Calculated properties

GaCuNiZr in F-43m | r2SCAN | density of states at the Fermi energy: 0.36 per eV per atom